Within r2SCAN-L, UNi4Pt in R3m is found to have a density of states within about 0.4 eV of the Fermi level of 1.270 states/eV per atom.
Within r2SCAN+SOC, an indium-on-tin substitution (next to 1 Bi and 5 Sb) in Sn5BiSb4 in Fmmm (1 in 15) is found to have a density of states within about 0.4 eV of the Fermi level of 0.489 states/eV per atom.
Pt2PdAl in Fmmm was studied in DFT-r2SCAN, where its density of states within about 0.4 eV of the Fermi level equals 0.521 states/eV per atom.
Within DFT-PBEsol, a tin-on-indium substitution (14-fold site) in Ca4MgIn3 in R-3m (1 in 12) is found to have a density of states within about 0.4 eV of the Fermi level of 0.475 states/eV per atom.